DFT results

Compound	Symmetry	System	Theory	Remark	Result	measured
LaY4AlO9	Cm	-	WC	doubtful: it includes the strain energy of another functional's geometry	enthalpy of formation -3.66 eV per atom	-
W2Mo2CrN5	P3m1	at 15 GPa	DFT-LDA	-	near-Fermi-level density of states (DOS, window half-width ≈ 0.4 eV) 0.607 states/eV per atom	-
V2Mn2Se3S3	Pm	-	MACE-MPA-0 (machine-learned potential)	-	GH 30.39 GPa; Hill Young's modulus EH 73.57 GPa; Poisson's ratio from the Hill-averaged bulk and shear moduli 0.210; polycrystalline longitudinal sound velocity 4.088 km s⁻¹; polycrystalline transverse sound velocity 2.476 km s⁻¹; elastic-constant Debye temperature TD 309.4 K	-
Cr2SrO5	P21/m	-	r²SCAN	-	highest spin moment of any atom 1.606 μ_B	-
cubic BaSi2	-	under an applied pressure of 4.5 GPa	vdW-DF3-opt2	-	theoretical band-gap energy 0.00 eV	BaSi2 (orthorhombic BaSi2 type, Pnma) at ambient pressure: band gap = 1.3 eV (300 K, indirect)
CaPd2GeSi	P4/nmm	-	GGA-PBEsol	-	lowest zone-centre optic mode frequency (negative when imaginary) 63.12 cm^-1	-
Ga6InN7	R3	-	r²SCAN	-	hole effective mass mh* harmonically averaged over directions 0.344 mₑ	-
Cr2B3	Cmcm	-	RPA@PBEsol	doubtful: it includes the strain energy of another functional's geometry	enthalpy of formation -0.40 eV per atom	-
CrSrF4	I4/mcm	FM	M05-2X	-	highest spin moment of any atom 3.765 μ_B	-
MnNa2F4	Fmmm	-	DFT-LDA	-	net magnetization 0.00 μB/atom	-
CO2	R-3c	at 1 GPa	HSE06+D3	-	lowest zone-centre optic mode frequency (negative when imaginary) 35.85 cm^-1	-
NbTaLu2O8	P2	-	SevenNet-0 (machine-learned potential)	doubtful: it relaxed to a cell whose proportions differ from the given one's by over 8%; without LO-TO splitting	highest Γ-point phonon frequency 777 cm^-1	-